Computed values

| crystal | space group | system | method | lowest optical phonon at the zone centre (negative if imaginary) [cm⁻¹] |
|---|---|---|---|---|
| rhombohedral MgHg3ZnTe5 | R3m | P = 4.5 GPa | PET-OMat-S (machine-learned potential) | 10.40 |